DFT results

## intermediate in the aqueous oxidation of the Si-C bond of Si(OH)F2-CH3 (a cluster model of a low-k organosilicate) by peracetic acid, 3 further explicit waters, etchant at 1 mol/L, multistep oxidation; at this point: adduct
B3LYP-D4/C-PCM results
Si-C bond distance (bond to the leaving group): 1.881 Å

## N-decorated O vacancy near the interface of amorphous Al₂O₃ on amorphous InGaZn₄O₇, 2.2 Å into the amorphous InGaZn4O7 from interface 1
HISS results
remark: one site in one model; a metastable level in HSE06; the defect moves or rebonds away from this site; includes a wider rearrangement of the stack; the same calculation in HSE06 missed its lab check
(+4/+3) charge transition level above the a-InGaZn₄O₇ VBM: 2.40 eV

## V_Si near the Al₂O₃/4H-SiC(0001) interface, 3.3 Å into the 4H-SiC from interface 1, the Si face, (0001), of 4H-SiC against Al2O3, at a site bonded to 4 C
HISS results
remark: one site in one model; the same calculation in HSE06 missed its lab check
effective correlation energy U (negative for negative-U behavior), charge state -2: 0.41 eV
effective correlation energy U (negative for negative-U behavior), charge state -3: 0.63 eV

## Os (osmium) (P6₃/mmc, hexagonal), Rh diffusing by the vacancy mechanism, on Os's site, paired with a vacancy of Os
r2SCAN results
remark: not checked against measurements
E_m in the (001) plane: 3.21 eV
upper bound on the migration barrier for three-dimensional diffusion: 3.36 eV
highest saddle-point energy for solute jumps, relative to the most stable solute–vacancy pair: 2.66 eV
binding energy of the solute–vacancy pair (positive values mean binding): 0.18 eV

## Cu(CF3C(O)CC(CF3)O)(vtms) adsorbed on Al/Cu-terminated η2-CuAl(001) (axes b < c < a), vtms: vinyltrimethylsilane, SiC5H12
rev-vdW-DF2 results
net Bader charge of the adsorbate: -2.86 e
ΔΦ_ads at an area of 1.48 nm² per adsorbate: 0.53 eV
ω_max of the adsorbate (harmonic): 3032 cm-1

## a Ge dangling bond (backed by two Si and one Ge) near the interface of SiO2 on relaxed Si0.75Ge0.25(001), 0.9 Å into the Si0.75Ge0.25 from interface 1, total charge 0, reaction: Ge• + HF → Ge-F + H
LC-ωPBE + transition-state theory with a kT/h prefactor results
remark: one path at one site in one model; the released atom ends up bonded, not free; not checked against measurements
common logarithm of the forward rate coefficient in s⁻¹, with zero-point correction, at 125 °C: -5.2
common logarithm of the forward rate coefficient in s⁻¹, with zero-point correction, at 400 °C: 2.5

## perovskite CaTiO3 with 2 Bi for Ca and 2 Sc for Ti in 8 formula units, one quasi-random cell, stress-free, space group P1, pseudocubic axes a ≤ b ≤ c
PBEsol on r2SCAN+rVV10 geometries results
remark: this method missed its lab check
high-frequency dielectric constant along a: 6.06
bb component of the electronic dielectric tensor: 5.91
ε_∞ along c: 5.97

## amorphous InGaZnO4 of low density (5.53 g/cm³), Zn atom (bonded to 4 O; 3.26 Å from the defect) at an O vacancy (charge +2; the missing O was bonded to 1 In, 1 Ga and 2 Zn; nearest metals Zn at 1.5 Å, Ga at 2.3 Å, In at 2.4 Å, Ga at 3.2 Å and Zn at 3.3 Å)
LAK on r2SCAN geometries results
remark: such values missed their lab check; a learned potential made the glass; the sign means little, as η is near 1
C_Q(⁶⁷Zn): 16.9 MHz

## rock salt-type AlN:In,Gd (16.7% In, 16.7% Gd, relative to all cations), stress-free, one quasi-random Al32In8Gd8N48 cell
r2SCAN+rVV10 results
CN_eff(N): 4.5
average length of bonds to N: 2.075 Å

## a 3-atom Mg cluster on bare RuO2(110), unreacted with the surface
PBEsol results
remark: the same calculation in r2SCAN+rVV10 missed its lab check; rests on an intact structure that is metastable against reacting with the surface; the slab's magnetism may be an artefact
ΔE(upright or heaped − flat-lying): 2.33 eV

## uncovered (0001) face of ruthenium, band of the symmetric Ru-B stretch of B bonded to three Ru (one mode per cell) at the reacting site after the step BH3 → BH2* + H*, 1.0 nm² cell
r2SCAN+rVV10 results
remark: not checked against measurements; the product may have lower forms
out-of-plane IR intensity per cell: 0.0 km/mol

## amorphous Si3N4 with 4.3 NH2 and 4.3 NH per nm², reaction N-H* + InMe3 → N-InMe2* + CH4 (first ligand exchange), 1.16 nm² cell
r2SCAN+rVV10 results
remark: this method missed its lab check on barriers; its edge-sharing tetrahedra may be unusually reactive; one patch of a glass that a learned potential made
ΔE‡ relative to the adsorbed reactants: 1.15 eV
transition-state energy relative to the separated reactants: -0.12 eV
E(TS) − E(adsorbed products): 1.62 eV
overall barrier E_b (biggest climb from any state to a downstream state, up to and including desorption): 1.15 eV

## GaN(10-10) surface carrying 8.1 adsorbed fluorine atoms per nm², with no adsorbates beforehand, reaction HF(g) → F(surface) + 1/2 H2(g), 0.99 nm² cell
HSE06//r2SCAN+rVV10 results
remark: not checked against measurements; a rebuilt layer, which a real surface needn't reach
average ΔE of reaction over the coverage range from zero to the present coverage: -0.53 eV

## three-coordinated Ge defect (2 × Ge, 1 × O neighbors) near the interface of Ge(001) with SiO₂, 0.6 Å into the Ge from interface 1, total charge 0, reaction: Ge• + HF → Ge-F + H
LC-ωPBE results
remark: one path at one site in one model; not checked against measurements
reaction energy from isolated reactants to isolated products: 0.71 eV

## monoclinic ZrO2 (P21/c), C on O's site, on the O site with 3 Zr neighbours at a mean 2.09 Å, net spin 1 μB at charge +5 and 0 μB at charge +4, in a metastable form at charge +4
HSE06 results
remark: it has rearranged away from the named sites; one charge is never the lowest (negative U); the host also self-traps holes; such barriers missed their lab check, and real ones can be far lower
classical hole-capture energy barrier from the crossing of the configuration-coordinate curves, initial charge +4: 0.16 eV
Marcus activation energy for hole capture by the defect in charge state +4: 0.13 eV

## SiC (silicon carbide) (P6₃mc, hexagonal), (10-14) surface, 4H polytype, 16.5 Å slab, relaxed in the 1×1 cell, cut between atomic planes 0.16 Å apart, with Si outermost on one side and C on the other, on the side cut with Si outermost, for the Si atom 0.69 Å below the outermost atom
r2SCAN results
remark: may depend on the slab's thickness
z − z_bulk (z along the outward surface normal): -0.12 Å
in-plane displacement from the bulk position: 0.11 Å
QTAIM atomic charge: 1.31 e
shortest silicon-carbon distance: 1.89 Å
site-resolved magnetic moment: 0.06 μB

## Mo₃Si (trimolybdenum silicide) (Pm-3n, cubic), Pd diffusing by the vacancy mechanism, on Mo's site, paired with a vacancy of Mo
r2SCAN results
remark: not checked against measurements
binding energy of the solute–vacancy pair (positive values mean binding): 1.15 eV

## uncovered (110) face of molybdenum, surface Mo atom (bonded to 10 Mo, and to 2 O of the adsorbate; 0.1 Å above the adsorbate-free surface's top heavy atom) beside intact adsorbed SO2, coverage 0.89 per nm²
r2SCAN ΔSCF on r2SCAN+rVV10 geometries results
remark: at best metastable, as a reacted form is lower
binding energy of the Mo 3d5/2 photoemission line (zero at the Fermi level, calibrated using one measured line): 227.97 eV
Mo 3d5/2 BE shift from the substrate signal: 0.07 eV
ΔBE_initial(Mo 3d5/2) vs. substrate peak: 0.24 eV
final-state (screening) contribution to the Mo 3d5/2 binding energy shift from the substrate line: -0.17 eV

## amorphous SiO₂ with a surface OH density of 4.1 nm⁻², band of the antisymmetric Si-O stretch of O bonded to two Si (the higher in wavenumber of 2 such; one mode per cell) at the reacting site after the step O-H* + O-Si(nPr)Cl2* → (O)2Si(nPr)Cl* + HCl (earlier: Si(nPr)Cl3 binds at O-H and loses Cl as HCl), 1.5 nm² cell
rev-vdW-DF2 results
remark: not checked against measurements; one small patch, and a learned potential made the glass; the product may have lower forms
out-of-plane IR intensity per cell: 210 km/mol

## the reaction CH3CH2CH2* → CH3CHCH2* + H* on Hf/N-terminated HfN(100)
harmonic transition-state theory on rev-vdW-DF2 results
remark: this method missed its lab check on barriers
log10(k_f/s⁻¹) at 200 °C: 3.9
log10(k_f/s⁻¹) at 300 °C: 5.5
log10(k_f/s⁻¹) at 400 °C: 6.6
base-10 logarithm of the per-site reverse rate constant in s⁻¹ at 300 °C and unit coverages: 7.1

## a-InGaO (In:Ga = 1:2), In atom (bonded to 7 O; 3.54 Å from the defect) at an O vacancy holding one H (charge -1; as H on metal; the missing O was bonded to 2 Ga; nearest metals Ga at 1.4 Å, Ga at 1.7 Å, Ga at 2.6 Å, In at 2.9 Å and In at 3.5 Å)
LAK on r2SCAN geometries results
remark: such values missed their lab check, which had only other elements; a learned potential made the glass; metals trap two of the electrons, and in HSE06 such forms are almost never as stable as charge +1
¹¹⁵In NMR quadrupolar coupling parameter C_Q: -73 MHz

## alpha-aluminum oxide (R-3c, rhombohedral), Mg-N pair (Mg_Al–N_O), charge 0, spin 1, about C1 symmetry, nucleus: O with 3 Al at 1.83 to 1.94 Å and 1 Mg at 2.07 Å, 2.7 Å from the atom with the most spin
DD-PBE0 on HSE06 geometries results
remark: the sign means little, as η is near 1
¹⁷O quadrupole coupling constant: 2.49 MHz

## β-Ga2O3 (C2/m), N on O's site, threefold (two tetrahedral Ga neighbors) O site, charge -1
PBEsol (partly with r2SCAN force constants) + T-matrix results
remark: not checked against measurements; the defect's scattering is probably a little low; a charged defect's resonance can depend on the cell's size
frequency of the lowest phonon-scattering resonance, sharp or broad, determined from scattering phase shifts: 4.4 THz

## a-InZnO (In:Zn = 2:1), Zn atom (bonded to 4 O; 2.03 Å from the defect) at an O vacancy (charge +2; the missing O was bonded to 2 In and 2 Zn; nearest metals Zn at 2.0 Å, In at 2.2 Å, Zn at 2.3 Å, In at 2.4 Å and In at 3.6 Å)
r2SCAN results
remark: such values missed their lab check; a learned potential made the glass; includes a lasting rearrangement of the glass
C_Q(⁶⁷Zn): 45.8 MHz
quadrupole asymmetry parameter η: 0.51